Simulation summary

WC predicts that LiIrSe2 (P-3m1) (remark: doubtful: it includes the strain energy of another functional's geometry) has an energy of formation of -0.65 eV/atom.
PBEsol gives YbMn2Sb2 (P-3m1) an energy of formation of -0.21 eV/atom.
SevenNet-0 (machine-learned potential) predicts that Ir3Pt (P4/mmm) has an energy of formation of 0.04 eV/atom.
optB88-vdW gives InAl4As2Sb3 (Cm) (remark: doubtful: it includes the strain energy of another functional's geometry) an energy of formation of -0.33 eV/atom.
MS2 gives Li2AuH5 (I4mm) an energy of formation of -0.08 eV/atom.
PBEsol predicts that Al5PSb4 (R3m) has an energy of formation of -0.15 eV/atom.
PBEsol gives RhCu3 (Cmmm) an energy of formation of 0.04 eV/atom.
optB86b-vdW predicts that Sc2TiC2 (C2/c) (remark: doubtful: it includes the strain energy of another functional's geometry) has an energy of formation of -0.67 eV/atom.
WC predicts that BaLa2Cd (P4mm) has an energy of formation of -0.12 eV/atom.
LDA gives BaSr2MgO (P4/mmm) an energy of formation of -1.22 eV/atom.
AM05 gives TiPdCuIn (F-43m) an energy of formation of -0.39 eV/atom.
LDA gives Ba3La4O9 (R3) (remark: doubtful: it includes the strain energy of another functional's geometry) an energy of formation of -3.33 eV/atom.
HSE06 predicts that ZnTi (P4/nmm) (remark: doubtful: it includes the strain energy of another functional's geometry) has an energy of formation of -0.14 eV/atom.
r2SCAN+rVV10 gives Sc2As (P4/nmm) an energy of formation of -1.15 eV/atom.
HSE06 gives Ru2CO (I4_1/amd) an energy of formation of 0.34 eV/atom.
HSE06 gives LuInSe2 (R3m) an energy of formation of -1.40 eV/atom.